Simulation summary

crystal	space group	theory	remark	formation enthalpy [eV per atom]
TiSiO4	No. 65	DFT (r2SCAN)	-	-3.0
Zr2CS2	No. 139	DFT-LDA	-	-0.9
KBiRu2O6	No. 123	DFT (r2SCAN)	-	-1.2
Li4CoCuIn2	No. 160	DFT (PBE)	doubtful: it includes the strain energy of another functional's geometry	-0.1
Al3Cu2	No. 164	SevenNet-l3i5 (machine-learned potential)	-	-0.2
PdFe	No. 166	PET-OMat-S (machine-learned potential)	-	0.0
Gd2CoGa4Al4	P4/mmm	MACE-MPA-0 (machine-learned potential)	-	-0.4
PtCu5	P-3m1	DFT (PBEsol)	-	0.0